- a-SiO2 slab with 4.1 surface OH per nm², reaction O-H* + Mo(cht)(CO)3 → O-Mo(CO)3(cht·H)* (Mo(cht)(CO)3 = tricarbonyl(cycloheptatriene)molybdenum) at a full inhibitor layer of trimethoxy(propyl)silane (bound by Si(nPr)(OMe)3 + H* → SiC5H13O2* + CH4O; 2.8 per nm²), less one molecule per cell,, A = 1.45 nm², P = 10 Pa: transition-state theory on rev-vdW-DF2//r2SCAN+rVV10 (remark: not checked against measurements; an unconfirmed saddle; one patch of a glass that a learned potential made; the slab has a lower form; with estimated vibrations) log10 of the first-order rate constant for reaction of the adsorbed species, in s⁻¹, at 250 °C -1.0